DFT results

surface reaction SiH2Cl_ads → SiHCl_ads + H_ads on single-crystal Cu(111) by harmonic transition-state theory on RPBE//rev-vdW-DF2 -> log10 kf(200 °C) in s⁻¹ 11.2, log10 kf(300 °C) in s⁻¹ 11.6, log10 kf(400 °C) in s⁻¹ 11.9, log10 of the site-normalized backward rate constant in s⁻¹ at unit coverages, 300 °C 11.3
the reaction Al(CH3)Cl* → Al(CH3)* + Cl* on Al/Rh-terminated RhAl(110) by harmonic transition-state theory on r2SCAN+rVV10//rev-vdW-DF2 (remark: the same calculation in rev-vdW-DF2 missed its lab check on barriers) -> log10 kf(200 °C) in s⁻¹ 12.3, log10 kf(300 °C) in s⁻¹ 12.4, log10 kf(400 °C) in s⁻¹ 12.4, log10 of the site-normalized backward rate constant in s⁻¹ at unit coverages, 300 °C 10.6
the reaction RuO(Me-amd)* → RuO* + Me-amd* on Ru(10-15), Me-amd: N,N'-dimethylacetamidinate by harmonic transition-state theory on r2SCAN+rVV10//rev-vdW-DF2 (remark: the same calculation in rev-vdW-DF2 missed its lab check on barriers; the barrier may be too low, as DFT didn't follow the whole path) -> log10 kf(200 °C) in s⁻¹ 4.7, log10 kf(300 °C) in s⁻¹ 6.2, log10 kf(400 °C) in s⁻¹ 7.2, log10 of the site-normalized backward rate constant in s⁻¹ at unit coverages, 300 °C 1.2
dissociation of adsorbed Al(Me-amd)(C2H5)2 into adsorbed Al(C2H5)2 and adsorbed Me-amd on the Al/Sc-terminated (111) surface of Al3Sc, Me-amd: N,N'-dimethylacetamidinate by harmonic transition-state theory on RPBE//rev-vdW-DF2 (remark: the reactant is unbound in this method, so this means little) -> log10 kf(200 °C) in s⁻¹ 12.1, log10 kf(300 °C) in s⁻¹ 12.3, log10 kf(400 °C) in s⁻¹ 12.4
surface reaction SiHCl2(a) → SiCl2(a) + H(a) on the Si termination of TiSi(210) (unit cell axes b < c < a) by harmonic transition-state theory on r2SCAN+rVV10//rev-vdW-DF2 (remark: the same calculation in rev-vdW-DF2 missed its lab check on barriers) -> log10 kf(200 °C) in s⁻¹ 8.9, log10 kf(300 °C) in s⁻¹ 9.7, log10 kf(400 °C) in s⁻¹ 10.3, log10 of the site-normalized backward rate constant in s⁻¹ at unit coverages, 300 °C 11.1
elementary step *Al(N(CH3)2)2Cl → *Al(N(CH3)2)2 + *Cl over the Al-terminated Al3Ta (110) facet by harmonic transition-state theory on optB88-vdW//rev-vdW-DF2 (remark: the same calculation in rev-vdW-DF2 missed its lab check on barriers) -> log10 kf(200 °C) in s⁻¹ 6.7, log10 kf(300 °C) in s⁻¹ 7.8, log10 kf(400 °C) in s⁻¹ 8.6, log10 of the site-normalized backward rate constant in s⁻¹ at unit coverages, 300 °C 12.6, log10 of the reaction probability per incident gas molecule at 300 °C 0.0
Ir(CH2CHCH2)3* → Ir(CH2CHCH2)2* + CH2CHCH2* reaction on silicon-terminated IrSi(011) (axes b < a < c) by harmonic transition-state theory on r2SCAN+rVV10//rev-vdW-DF2 (remark: the same calculation in rev-vdW-DF2 missed its lab check on barriers; the barrier may be far too high, as the path may not begin at the reactant's lowest pose; DFT didn't follow the whole path) -> log10 kf(200 °C) in s⁻¹ 5.3, log10 kf(300 °C) in s⁻¹ 6.6, log10 kf(400 °C) in s⁻¹ 7.5, log10 of the site-normalized backward rate constant in s⁻¹ at unit coverages, 300 °C -12.2, log10 of the reaction probability per incident gas molecule at 300 °C 0.0
Ti(CH3)Cl3(a) → Ti(CH3)Cl2(a) + Cl(a) on the Si-terminated (111) face of TiSi2, Strukturbericht C54 by harmonic transition-state theory on optB88-vdW//rev-vdW-DF2 (remark: the same calculation in rev-vdW-DF2 missed its lab check on barriers) -> log10 kf(200 °C) in s⁻¹ 4.5, log10 kf(300 °C) in s⁻¹ 6.0, log10 kf(400 °C) in s⁻¹ 7.0, log10 of the reaction probability per incident gas molecule at 300 °C -2.6
bond cleavage in SiHN(CH3)2* to yield N(CH3)2* and SiH* on the Si-terminated HfSi(210) slab (bulk cell with b < c < a) by harmonic transition-state theory on rev-vdW-DF2 (remark: this method missed its lab check on barriers) -> log10 kf(200 °C) in s⁻¹ 3.5, log10 kf(300 °C) in s⁻¹ 5.2, log10 kf(400 °C) in s⁻¹ 6.4, log10 of the site-normalized backward rate constant in s⁻¹ at unit coverages, 300 °C 9.3
elementary step *NH → *H + *N on the Si-terminated (10-12) surface of TaSi2 by harmonic transition-state theory on r2SCAN+rVV10//rev-vdW-DF2 (remark: the same calculation in rev-vdW-DF2 missed its lab check on barriers; the surface itself rearranges) -> log10 kf(200 °C) in s⁻¹ -1.9, log10 kf(300 °C) in s⁻¹ 0.7, log10 kf(400 °C) in s⁻¹ 2.6, log10 of the site-normalized backward rate constant in s⁻¹ at unit coverages, 300 °C 1.7
cleavage of adsorbed cyclo[CH(SiI)CHCHCHCH] into adsorbed cyclopentadienyl and adsorbed SiI on the Si-terminated CoSi2(111) surface by harmonic transition-state theory on r2SCAN+rVV10//rev-vdW-DF2 (remark: the same calculation in rev-vdW-DF2 missed its lab check on barriers) -> log10 kf(200 °C) in s⁻¹ 7.4, log10 kf(300 °C) in s⁻¹ 8.6, log10 kf(400 °C) in s⁻¹ 9.5, log10 of the site-normalized backward rate constant in s⁻¹ at unit coverages, 300 °C 4.6
Al(CH3)3* → Al(CH3)2* + CH3* on Mo(321) by harmonic transition-state theory on rev-vdW-DF2 (remark: this method missed its lab check on barriers; no saddle was found on the path) -> log10 kf(200 °C) in s⁻¹ 12.8, log10 kf(300 °C) in s⁻¹ 12.8, log10 kf(400 °C) in s⁻¹ 12.9, log10 of the site-normalized backward rate constant in s⁻¹ at unit coverages, 300 °C 5.5, log10 of the reaction probability per incident gas molecule at 300 °C 0.0
MoCl5* + H* → MoCl4* + HCl* on the Si-terminated (10-11) surface of hexagonal MoSi2 by harmonic transition-state theory on r2SCAN+rVV10//rev-vdW-DF2 (remark: the same calculation in rev-vdW-DF2 missed its lab check on barriers; the surface itself rearranges; the saddle is only one stage's, and another may be higher; DFT didn't follow the whole path) -> log10 of the forward reaction rate per site in s⁻¹ at unit coverages and 200 °C -2.0, log10 of the forward reaction rate per site in s⁻¹ at unit coverages and 300 °C 0.9, log10 of the forward reaction rate per site in s⁻¹ at unit coverages and 400 °C 2.9, log10 of the site-normalized backward rate constant in s⁻¹ at unit coverages, 300 °C 9.2
loss of one H atom from adsorbed CH3CC to the Al/Ni-terminated NiAl(110) surface, leaving CH2CC* and H* by harmonic transition-state theory on RPBE//rev-vdW-DF2 -> log10 kf(200 °C) in s⁻¹ -2.7, log10 kf(300 °C) in s⁻¹ -0.1, log10 kf(400 °C) in s⁻¹ 1.8, log10 of the site-normalized backward rate constant in s⁻¹ at unit coverages, 300 °C 5.3
formation of CH3C(O)CC(CH3)O* + OH* from acac* + O* on the Ir(111) facet, acac: acetylacetonate by harmonic transition-state theory on RPBE//rev-vdW-DF2 -> log10 of the forward reaction rate per site in s⁻¹ at unit coverages and 200 °C 7.7, log10 of the forward reaction rate per site in s⁻¹ at unit coverages and 300 °C 8.8, log10 of the forward reaction rate per site in s⁻¹ at unit coverages and 400 °C 9.5, log10 of the site-normalized backward rate constant in s⁻¹ at unit coverages, 300 °C 5.6
reaction TiCpCl2* → TiCpCl* + Cl* on N/Ti-terminated TiN(100) by harmonic transition-state theory on r2SCAN+rVV10//rev-vdW-DF2 (remark: the same calculation in rev-vdW-DF2 missed its lab check on barriers) -> log10 kf(200 °C) in s⁻¹ 5.7, log10 kf(300 °C) in s⁻¹ 6.9, log10 kf(400 °C) in s⁻¹ 7.8, log10 of the site-normalized backward rate constant in s⁻¹ at unit coverages, 300 °C 10.5
the reaction CHCH(O)CHCHC* → CCHCHCHO* + CH* on W(110) by harmonic transition-state theory on optB88-vdW//rev-vdW-DF2 (remark: the same calculation in rev-vdW-DF2 missed its lab check on barriers) -> log10 kf(200 °C) in s⁻¹ 9.6, log10 kf(300 °C) in s⁻¹ 10.3, log10 kf(400 °C) in s⁻¹ 10.7, log10 of the site-normalized backward rate constant in s⁻¹ at unit coverages, 300 °C 0.1
reaction CO* → C* + O* on Sc/Si-terminated ScSi(010) (axes c < a < b) by harmonic transition-state theory on r2SCAN+rVV10//rev-vdW-DF2 (remark: the same calculation in rev-vdW-DF2 missed its lab check on barriers; the program warned about an electronic state) -> log10 kf(200 °C) in s⁻¹ 6.0, log10 kf(300 °C) in s⁻¹ 7.1, log10 kf(400 °C) in s⁻¹ 7.9, log10 of the site-normalized backward rate constant in s⁻¹ at unit coverages, 300 °C 3.7, log10 of the reaction probability per incident gas molecule at 300 °C 0.0
cleavage of fluorine from surface-bound Al(CH3)2F, with Al(CH3)2 and F both staying adsorbed, on RuAl(100) terminated by aluminum by harmonic transition-state theory on optB88-vdW//rev-vdW-DF2 (remark: the same calculation in rev-vdW-DF2 missed its lab check on barriers) -> log10 kf(200 °C) in s⁻¹ 3.1, log10 kf(300 °C) in s⁻¹ 4.9, log10 kf(400 °C) in s⁻¹ 6.2, log10 of the site-normalized backward rate constant in s⁻¹ at unit coverages, 300 °C 10.6, log10 of the reaction probability per incident gas molecule at 300 °C 0.0
reaction Cu(hfac)2* → Cu(CF3C(O)CC(CF3)O)(hfac)* + H* on Al-terminated θ-CuAl2(001) precovered with 3.8 C2H5 per nm², 1.83 nm² cell, hfac: hexafluoroacetylacetonate by harmonic transition-state theory on r2SCAN+rVV10//rev-vdW-DF2 (remark: the same calculation in rev-vdW-DF2 missed its lab check on clean surfaces' barriers; the surface itself rearranges; the barrier may be too high, as the path starts above the reactants' lowest state; the layer rearranges into a higher form than its reference, and a lower one may exist; may be too fast, as any rise to the separated fragments isn't counted) -> log10 kf(200 °C) in s⁻¹ -7.4, log10 kf(300 °C) in s⁻¹ -3.8, log10 kf(400 °C) in s⁻¹ -1.2
the reaction Mo(NH)F3* → Mo(HF)NF2* on Mo/N-terminated β-Mo2N(001) by harmonic transition-state theory on RPBE//rev-vdW-DF2 -> log10 kf(200 °C) in s⁻¹ -5.3, log10 kf(300 °C) in s⁻¹ -2.0, log10 kf(400 °C) in s⁻¹ 0.3, log10(k_−1/s⁻¹), reverse step, T = 300 °C 10.7
reaction SiBr3* → SiBr2* + Br* on Si-terminated ZrSi2(021) (axes c < a < b) by harmonic transition-state theory on r2SCAN+rVV10//rev-vdW-DF2 (remark: the same calculation in rev-vdW-DF2 missed its lab check on barriers; no saddle was found on the path) -> log10 kf(200 °C) in s⁻¹ 10.4, log10 kf(300 °C) in s⁻¹ 10.9, log10 kf(400 °C) in s⁻¹ 11.4, log10 of the site-normalized backward rate constant in s⁻¹ at unit coverages, 300 °C 3.0
cleavage of hydrogen from surface-bound SiH2CH2CHCH2, with SiHCH2CHCH2 and H both staying adsorbed, on NiSi2(111) terminated by silicon by harmonic transition-state theory on RPBE//rev-vdW-DF2 (remark: the saddle is mainly another motion than the bond's breaking) -> log10 kf(200 °C) in s⁻¹ 5.7, log10 kf(300 °C) in s⁻¹ 6.9, log10 kf(400 °C) in s⁻¹ 7.8, log10 of the site-normalized backward rate constant in s⁻¹ at unit coverages, 300 °C 5.3
the reaction CH2NCC* → CH2* + CCN* on Ni/Si-terminated NiSi(111) by harmonic transition-state theory on rev-vdW-DF2 (remark: this method missed its lab check on barriers) -> log10 kf(200 °C) in s⁻¹ 1.0, log10 kf(300 °C) in s⁻¹ 3.4, log10 kf(400 °C) in s⁻¹ 5.2, log10 of the site-normalized backward rate constant in s⁻¹ at unit coverages, 300 °C -4.0
cleavage of iodine from surface-bound SiFI2, with SiFI and I both staying adsorbed, on Mo3Si(110) terminated by silicon by harmonic transition-state theory on r2SCAN+rVV10//rev-vdW-DF2 (remark: the same calculation in rev-vdW-DF2 missed its lab check on barriers) -> log10 kf(200 °C) in s⁻¹ 10.3, log10 kf(300 °C) in s⁻¹ 10.7, log10 kf(400 °C) in s⁻¹ 11.0, log10 of the site-normalized backward rate constant in s⁻¹ at unit coverages, 300 °C 11.5
surface reaction CH2CH_ads → C2H2_ads + H_ads on single-crystal Pt(111) by harmonic transition-state theory on optB88-vdW//rev-vdW-DF2 (remark: the same calculation in rev-vdW-DF2 missed its lab check on barriers) -> log10 kf(200 °C) in s⁻¹ 4.8, log10 kf(300 °C) in s⁻¹ 6.3, log10 kf(400 °C) in s⁻¹ 7.3, log10 of the site-normalized backward rate constant in s⁻¹ at unit coverages, 300 °C 5.7
cyclo[CH(SiH3)CHCHCHCH]* → C5H5* + SiH3* on the Si-terminated PtSi(011) surface (b < a < c) by harmonic transition-state theory on optB88-vdW//rev-vdW-DF2 (remark: the same calculation in rev-vdW-DF2 missed its lab check on barriers) -> log10 kf(200 °C) in s⁻¹ -2.2, log10 kf(300 °C) in s⁻¹ 0.6, log10 kf(400 °C) in s⁻¹ 2.6, log10 of the site-normalized backward rate constant in s⁻¹ at unit coverages, 300 °C -0.5, log10 of the reaction probability per incident gas molecule at 300 °C -0.7
reaction Al(CH3CH(CH2)CH3)(EtCp)* → Al(CH3CH(CH2)CH3)* + (EtCp)* on Al/Co-terminated CoAl(110) by harmonic transition-state theory on RPBE//rev-vdW-DF2 (remark: the program warned about an electronic state) -> log10 kf(200 °C) in s⁻¹ 11.6, log10 kf(300 °C) in s⁻¹ 11.9, log10 kf(400 °C) in s⁻¹ 12.1
elementary step cyclo[C(C)CHCHCHCH]* + O* -> cyclo[C(C)CCHCHCH]* + OH* on the Rh(211) surface by harmonic transition-state theory on rev-vdW-DF2 (remark: this method missed its lab check on barriers) -> log10 of the forward reaction rate per site in s⁻¹ at unit coverages and 200 °C -1.1, log10 of the forward reaction rate per site in s⁻¹ at unit coverages and 300 °C 1.3, log10 of the forward reaction rate per site in s⁻¹ at unit coverages and 400 °C 3.0, log10 of the site-normalized backward rate constant in s⁻¹ at unit coverages, 300 °C 2.3
CH3NCHC(CH2)OH_ad → CH3NCHC(CH2)O_ad + H_ad on δ-Ni2Si (100) (Ni-terminated, axes b < a < c) by harmonic transition-state theory on rev-vdW-DF2 (remark: this method missed its lab check on barriers) -> log10 kf(200 °C) in s⁻¹ 5.4, log10 kf(300 °C) in s⁻¹ 6.6, log10 kf(400 °C) in s⁻¹ 7.5, log10 of the site-normalized backward rate constant in s⁻¹ at unit coverages, 300 °C 3.6, log10 of the reaction probability per incident gas molecule at 300 °C 0.0
scission of surface-bound CNH into surface-bound NH and a carbon adatom on the Al termination of Al3Ti(110) by harmonic transition-state theory on optB88-vdW//rev-vdW-DF2 (remark: the same calculation in rev-vdW-DF2 missed its lab check on barriers) -> log10 kf(200 °C) in s⁻¹ 8.6, log10 kf(300 °C) in s⁻¹ 9.4, log10 kf(400 °C) in s⁻¹ 9.9, log10 of the site-normalized backward rate constant in s⁻¹ at unit coverages, 300 °C 0.2
dissociation of Ta(NH)Br* into Ta(NH)* and Br* on N-terminated ε-TaN(10-11) by harmonic transition-state theory on RPBE//rev-vdW-DF2 -> log10 kf(200 °C) in s⁻¹ 4.7, log10 kf(300 °C) in s⁻¹ 6.1, log10 kf(400 °C) in s⁻¹ 7.0, log10 of the site-normalized backward rate constant in s⁻¹ at unit coverages, 300 °C 10.3